Calculated properties

r2SCAN meta-GGA predicts that the (100) facet of CoPt2Ni4 intermetallic (C2/m) (8.4 Å thick film) has an E_vac − EF of 4.88 eV.
HSE03 predicts that a (010) film of TiRu3Al2 (about 13 Å thick ({110} on the underlying cubic axes)) has an E_vac − EF of 4.75 eV.